First-principles data

## clean wurtzite ZnO(10-10) surface, reaction SiCl3* → SiCl2* + Cl* (further dissociation; following Si2Cl6 → SiCl3* + SiCl3*; the grafted Si is bonded to one O of the surface; SiCl3 = trichlorosilyl), 1.34 nm² cell
HSE06-D3(BJ)//r2SCAN+rVV10 results
remark: not checked against measurements
forward reaction barrier, E_a,fwd: 0.46 eV
barrier for the reverse reaction: 1.19 eV

## pristine InP(110), etch step HF(g) → F (on 1 In) + H (on 1 P) (HF splitting its H-F bond, starting over In and P), 1.47 nm² cell
HSE06-D3(BJ)//r2SCAN+rVV10 results
remark: not checked against measurements
forward barrier from the adsorbed state: 0.35 eV
transition-state energy minus the sum of the isolated reactant energies: -0.25 eV
reverse activation barrier: 0.39 eV

## otherwise H-terminated Si(110), reaction Si3H8(g) → SiH(SiH3)2* + H* (dissociative adsorption) at two top atoms that face each other across a trough (bare Si and bare Si), 1.25 nm² cell
r2SCAN+rVV10 results
remark: this method missed its lab check on barriers; the saddle may be that of another motion
E_a (relative to the adsorbed state): 0.02 eV
ΔE‡ measured from the infinitely separated reactants: -0.32 eV
barrier for the reverse reaction: 2.26 eV
overall reaction barrier, maximum energy rise from any state to a subsequent state: 0.02 eV

## α-cristobalite SiO2(101) with a single-silanol density of 4.9 nm⁻², reaction O-H* + O-SiH2(NEt2)* → (O)2SiH2* + HNEt2 (later ligand exchange; following O-H* + SiH2(NEt2)2 → O-SiH2(NEt2)* + HNEt2; the grafted Si is bonded to one O of the surface), 1.63 nm² cell
HSE06-D3(BJ)//r2SCAN+rVV10 with a ωB97M-V cluster correction results
remark: r2SCAN+rVV10 missed its lab check on barriers
barrier height ΔE‡: 0.60 eV
reverse activation energy from an intermediate: 0.92 eV

## (0001) surface of β-Si3N4 covered with NH2 (6.0 nm⁻²) and NH (6.0 nm⁻²), reaction B-N-H* + Ti(NMe2)4 → B-N-Ti(NMe2)3* + HNMe2 (next cycle's ligand exchange; following N-H* + BCl3 → N-BCl2* + HCl and then N-BCl2* + NH3 → N-BCl(NH2)* + HCl and then N-BCl(NH2)* + NH3 → N-B(NH2)2* + HCl; the grafted B is bonded to one NH of the surface), 1.50 nm² cell
HSE06-D3(BJ)//r2SCAN+rVV10 results
remark: r2SCAN+rVV10 missed its lab check on barriers
forward barrier from the adsorbed state: 0.68 eV
energy of the activated complex with the isolated reactants taken as zero: -0.09 eV
reverse energy barrier from the product state before desorption: 0.94 eV
overall kinetic barrier (largest E_later − E_earlier over all pairs of states, counting desorption): 0.68 eV

## a-InGaZnO4 surface, OH coverage 6.9 nm⁻², reaction O-H* + Ta(NMe2)5 → O-Ta(NMe2)4* + HNMe2 (first ligand exchange), 1.16 nm² cell
HSE06-D3(BJ)//r2SCAN+rVV10 results
remark: r2SCAN+rVV10 missed its lab check on barriers; a barrierless path may exist; crowded by its periodic images; one patch of a glass that a learned potential made; the saddle may be that of another motion
activation energy from an intermediate: 0.27 eV
ΔE‡ measured from the infinitely separated reactants: -1.53 eV

## fluorinated bixbyite Y2O3(111), with 3.1 F per nm², ligand transfer F* + Al(CH3)3 → CH3* + AlF(CH3)2, which hands CH3 to a top Y atom (originally bonded to 3 O and 3 F), 1.94 nm² cell
rev-vdW-DF2//r2SCAN+rVV10 results
remark: r2SCAN+rVV10 missed its lab check on barriers; a higher saddle may lie on the way; a lower path may exist; the barrier may be largely the molecule's release from another site; the reagent may bind far more strongly at the surface's O; the saddle may be that of another motion
activation energy E_a, referenced to the adsorbed state: 2.00 eV
overall barrier height with desorption, max(E_j − E_i) for state j after state i: 2.49 eV

## adsorbate-free Ge(001)-(2×1), reaction NH3(g) → NH2* + H* (dissociative adsorption; NH2 goes to the Ge atom and H to the Sn atom) at the two atoms of one dimer (bare Ge and bare Sn), 2.56 nm² cell
RPBE//r2SCAN+rVV10 results
remark: r2SCAN+rVV10 missed its lab check on barriers
E_a (relative to the adsorbed state): 1.81 eV
ΔE‡ measured from the infinitely separated reactants: 1.15 eV
barrier for the reverse reaction: 1.08 eV

## H-covered AlN(0001) surface, reaction N2H4(g) + H* → N2H3* + H2(g) (exchange with a surface group; the molecule's H atom bonds to the surface group's H atom, and the rest of the molecule stays on the surface) at a surface Al atom, H on three top atoms in four, 1.00 nm² cell
RPBE//r2SCAN+rVV10 results
remark: not checked against measurements
forward barrier from the adsorbed state: 0.51 eV
energy of the activated complex with the isolated reactants taken as zero: -1.87 eV

## Si0.5Ge0.5(100)(2×1) with one Cl per dimer atom, etch step (*Si)GeCl3 + *Si-Cl → *Si-*Si + GeCl4(g), where the two that stay were already bonded before the step (GeCl4 leaving, with a neighbour's Cl; once the site has reacted with 2 Cl2), at a site where one Ge atom starts bonded to Cl at 2.17, Cl at 2.17, Cl at 2.17, Si at 2.52 Å, 1.22 nm² cell
RPBE//r2SCAN+rVV10 results
remark: r2SCAN+rVV10 missed its lab check on barriers; a lower path may exist; includes the strain of a crowded layer; one random arrangement of the alloy
ΔE‡: -0.68 eV
transition-state energy relative to the adsorbed products: 0.93 eV

## (0001) facet of LaF3, ligand transfer F* + BCl3 → Cl* + BFCl2, which hands Cl to a top La atom (originally bonded to 9 F; already with 1 Cl in place of as many F), 1.33 nm² cell
ωB97M-V//r2SCAN+rVV10 results
remark: r2SCAN+rVV10 missed its lab check on barriers; a lower path may exist; other bonds change too
activation energy E_a, referenced to the adsorbed state: 0.57 eV
relative energy of the transition state, with the separated reactants as zero: -0.77 eV
transition-state energy relative to the adsorbed products: 0.43 eV

## bromine-terminated germanium (111) with one Ge-Br bond per top-layer atom, etch step (*Ge)2GeBr2 → the surface without it + GeBr2(g) (GeBr2 leaving; once the site has reacted with 1 HBr), 1.25 nm² cell
r2SCAN+rVV10 results
remark: this method missed its lab check on barriers; includes the relief of any strain from the step before; includes the strain of a crowded layer
kinetic barrier: 0.33 eV
backward activation energy E_a,b (adsorbed products as reference): 0.42 eV
overall barrier height (greatest energy of any state above any preceding one, desorption steps included): 0.49 eV

## F-covered bixbyite In2O3(111) with 3.4 F atoms per nm², ligand transfer F* + AlCl(CH3)2 → CH3* + AlFCl(CH3), which hands CH3 to a top In atom (originally bonded to 3 O and 3 F; already with 2 CH3 in place of as many F; already 2.7 Å from its original site), 1.78 nm² cell
RPBE//r2SCAN+rVV10 results
remark: r2SCAN+rVV10 missed its lab check on barriers; the barrier may be largely the molecule's release from another site; the reagent may bind far more strongly at the surface's O
activation energy E_a, referenced to the adsorbed state: 1.34 eV

## RuO2(110) clean surface, reaction MeOH → OMe* + H* (dissociative adsorption), 1.18 nm² cell
r2SCAN+rVV10 results
remark: this method missed its lab check on barriers; r2SCAN+rVV10's magnetism here may be an artefact
E_a (relative to the adsorbed state): 0.11 eV
ΔE‡ measured from the infinitely separated reactants: -1.59 eV
barrier for the reverse reaction: 0.29 eV

## otherwise adsorbate-free GaSb(110) surface, reaction Ga(CH3)2* → GaCH3* + CH3* (decomposition of an adsorbed fragment; the group's CH3 moves to a surface Ga atom that is three or more bonds from its site, and its Ga atom bonds to a surface Sb atom that is two bonds from its site) at two bonded surface atoms (Ga-CH3 and Sb-Ga(CH3)2), 1.58 nm² cell
r2SCAN+rVV10 results
remark: this method missed its lab check on barriers; a lower path may exist
activation energy from the start of the reaction path: 0.97 eV
barrier for the reverse reaction: 0.31 eV

## otherwise clean GaAs(001)-c(4×4)α, reaction AsH3(g) + Cl* → AsH2* + HCl(g) (exchange with a surface group; the molecule's H atom bonds to the surface group's Cl atom, and the rest of the molecule stays on the surface) at a surface Ga atom, a neighbouring As bears H, the dimer is the middle one of its block, 1.28 nm² cell
RPBE//r2SCAN+rVV10 results
remark: not checked against measurements; a lower path may exist; the barrier may be largely the molecule's release from another site
E_a (relative to the adsorbed state): 1.50 eV
ΔE‡ measured from the infinitely separated reactants: 1.36 eV
energy barrier of the reverse surface reaction, from adsorbed products: 0.31 eV

## bare zinc-blende ZnS(110), etch step (*F)(*S)(*SH)ZnF → the surface without it + ZnF2(g) (ZnF2 leaving; once the site has reacted with 2 HF), 1.22 nm² cell
HSE06-D3(BJ)//r2SCAN+rVV10 results
remark: not checked against measurements; no saddle was found
ΔE‡: 1.63 eV

## 1 ML F on diamond(111), i.e. one F atom per top-layer C atom, etch step (*C)3CF + HF(g) → (*C)2CF2 + *CH (HF breaking the C-C back bond), 0.88 nm² cell
HSE06-D3(BJ)//r2SCAN+rVV10 with a CCSD(T) cluster correction results
remark: r2SCAN+rVV10 missed its lab check on barriers
forward barrier from the adsorbed state: 10.62 eV
transition-state energy minus the sum of the isolated reactant energies: 10.56 eV
reverse activation barrier: 2.29 eV
effective barrier (largest energy rise from an earlier to a later state along the pathway): 10.62 eV

## otherwise H-covered Ge(001)-2×1, reaction Si2H6(g) → SiH3* + SiH3* (dissociative adsorption; SiH3 goes to the Ge atom and SiH3 to the Ga atom) at the two atoms of one dimer (bare Ge and bare Ga), 2.56 nm² cell
HSE06-D3(BJ)//r2SCAN+rVV10 with a ωB97M-V cluster correction results
remark: r2SCAN+rVV10 missed its lab check on barriers
E_a (relative to the adsorbed state): 0.80 eV
ΔE‡ measured from the infinitely separated reactants: 0.30 eV
overall reaction barrier, maximum energy rise from any state to a subsequent state: 0.80 eV

## amorphous TiSi2O6, reaction Ti-O + NH3 → Ti-NH2 + H-O of one molecule with one Ti-O bond, at one 1.79 Å bond picked as typical, with the attacked Ti bonded to 4 O, and the leaving O to 1 Si and 1 Ti at an angle of 129° to the bond
PBE0-D3(BJ) on r2SCAN+rVV10 geometries results
remark: barely checked against measurements; a learned potential made the glass; other bonds change too; probably about 0.2 eV too low, to judge by coupled cluster on molecules; the search is unsure in glasses with a metal; includes the molecule's move from another atom, where it may react more easily; the attacked bond doesn't fully break
activation energy E_a from the lowest-energy pre-reaction state at the bond: 2.15 eV

## amorphous hydrogenated silicon-rich nitride (SiN:H) with 13 atomic percent hydrogen (simulation cell Si52N56H16), reaction Si-Si + NH3 → Si-NH2 + H-Si of one molecule with one Si-Si bond, at one 2.37 Å bond picked for a low product, with the attacked Si bonded to 3 N and 1 Si, and the leaving Si to 3 N and 1 Si at angles of 98°, 98° and 117° to the bond
r2SCAN on r2SCAN+rVV10 geometries results
remark: barely checked against measurements; the glass is a bond-switching model; other bonds change too; probably about 0.2 eV too low, to judge by coupled cluster on molecules; includes the molecule's move from another atom, where it may react more easily
activation energy E_a from the lowest-energy pre-reaction state at the bond: 1.86 eV

## otherwise bare AlAs(110) surface, reaction AsH3(g) + Cl* → AsH2* + HCl(g) (exchange with a surface group; the molecule's H atom bonds to the surface group's Cl atom, and the rest of the molecule stays on the surface) at a surface Al atom, a neighbouring As bears H, 1.36 nm² cell
RPBE//r2SCAN+rVV10 results
remark: not checked against measurements; the barrier may be largely the molecule's release from another site; the saddle may be that of another motion
forward barrier from the adsorbed state: 1.68 eV
energy of the activated complex with the isolated reactants taken as zero: 1.30 eV
reverse energy barrier from the product state before desorption: 0.05 eV
overall kinetic barrier (largest E_later − E_earlier over all pairs of states, counting desorption): 1.70 eV

## 4H-SiC(000-1) passivated with hydrogen except at the sites involved, reaction F* + H* → HF(g) (recombinative desorption) at two neighbouring top atoms (C-F and C-H), 0.98 nm² cell
HSE06-D3(BJ)//r2SCAN+rVV10 with a ωB97M-V cluster correction results
remark: r2SCAN+rVV10 missed its lab check on barriers; a spin crossing wasn't calculated; its electronic state is in doubt
barrier height ΔE‡: 3.49 eV
overall kinetic barrier (largest E_later − E_earlier over all pairs of states, counting desorption): 3.49 eV

## bare Pt(111), reaction F* + SiMe3* → SiMe3F (ligand's removal by a reducing agent's fragment; following SiMe3F → SiMe3* + F*; the grafted Si is bonded to one Pt of the surface), 1.07 nm² cell
rev-vdW-DF2//r2SCAN+rVV10 results
remark: not checked against measurements; its electronic state is in doubt
forward reaction barrier, E_a,fwd: 0.43 eV
energy barrier of the reverse surface reaction, from adsorbed products: 1.36 eV
overall kinetic barrier for reaction and desorption (largest cumulative climb between any state and a later one): 0.43 eV

## bare monoclinic HfO2(001), etch step (*Cl)3(*O)(*OH)HfCl → the surface without it + HfCl4(g) (HfCl4 leaving; once the site has reacted with 4 HCl), 1.06 nm² cell
RPBE//r2SCAN+rVV10 results
remark: not checked against measurements; a lower path may exist; it's only for a move to another site; the saddle may be that of another motion; the surface is metastable, as it has a lower form
activation barrier from an intermediate: 0.52 eV

## amorphous GeO2, reaction Ge-O + NH3 → Ge-NH2 + H-O of one molecule with one Ge-O bond, at one 1.77 Å bond picked as typical, with the attacked Ge bonded to 4 O, and the leaving O to 2 Ge at an angle of 113° to the bond
r2SCAN+rVV10 results
remark: barely checked against measurements; a learned potential made the glass; other bonds change too; probably about 0.2 eV too low, to judge by coupled cluster on molecules; includes the molecule's move from another atom, where it may react more easily; the attacked bond doesn't fully break
activation energy E_a from the lowest-energy pre-reaction state at the bond: 2.10 eV

## pristine In0.5Ga0.5As(110), etch step *GaBr2 + HBr(g) → *GaBr2-Br + H (on 1 As), where Br is shared with In (HBr splitting its H-Br bond; once the site has reacted with 2 HBr), 1.46 nm² cell
HSE06-D3(BJ)//r2SCAN+rVV10 results
remark: not checked against measurements; the alloy is an ordered stand-in; the molecule first splits at other atoms
activation barrier from an intermediate: 1.12 eV
transition-state energy minus the sum of the isolated reactant energies: -0.27 eV
energy barrier for the reverse reaction, starting from an intermediate: 1.36 eV

## ZrSiO4 in non-crystalline form, reaction Si-O + NH3 → Si-NH2 + H-O of one molecule with one Si-O bond, at one 1.64 Å bond picked for a low transition state, with the attacked Si bonded to 4 O, and the leaving O to 1 Si and 2 Zr at angles of 100° and 137° to the bond
r2SCAN+rVV10 results
remark: barely checked against measurements; a learned potential made the glass; other bonds change too; probably about 0.2 eV too low, to judge by coupled cluster on molecules; the search is unsure in glasses with a metal; includes the molecule's move from another atom, where it may react more easily
activation energy E_a from the lowest-energy pre-reaction state at the bond: 1.19 eV

## bare Ta(110), reaction OMe* → H2C=O* + H* (ligand's decomposition on a metal; following MeOH → OMe* + H), 1.23 nm² cell
rev-vdW-DF2//r2SCAN+rVV10 results
forward reaction barrier, E_a,fwd: 0.87 eV
barrier for the reverse reaction: 1.09 eV

## hydrogenated amorphous silicon, with 10% H (modelled as H12Si108), reaction Si-H + CH3OH → Si-OCH3 + H2 of one molecule with one Si-H bond, mean over 3 typical bonds
rev-vdW-DF2 on r2SCAN+rVV10 geometries results
remark: barely checked against measurements; a learned potential made the glass; probably about 0.2 eV too low, to judge by coupled cluster on molecules
activation energy E_a from the lowest-energy pre-reaction state at the bond: 2.21 eV

## clean (110) face of InSb, reaction Ga(CH3)3(g) → Ga(CH3)2* + CH3* (dissociative adsorption; Ga(CH3)2 goes to the Sb atom and CH3 to the In atom) at two bonded surface atoms (bare In and bare Sb), 1.80 nm² cell
rev-vdW-DF2//r2SCAN+rVV10 results
remark: r2SCAN+rVV10 missed its lab check on barriers
E_a (relative to the adsorbed state): 0.30 eV
ΔE‡ measured from the infinitely separated reactants: -0.21 eV
barrier for the reverse reaction: 0.51 eV
overall reaction barrier, maximum energy rise from any state to a subsequent state: 0.30 eV

## β-phase ZrF4(-111), ligand transfer F* + AlH(CH3)2 → H* + AlF(CH3)2, which hands H to a top Zr atom (originally bonded to 6 F), 1.80 nm² cell
r2SCAN+rVV10 results
remark: this method missed its lab check on barriers; a higher saddle may lie on the way; a lower path may exist
activation energy E_a, referenced to the adsorbed state: 0.60 eV
relative energy of the transition state, with the separated reactants as zero: -1.00 eV
transition-state energy relative to the adsorbed products: 0.22 eV
overall barrier height with desorption, max(E_j − E_i) for state j after state i: 2.15 eV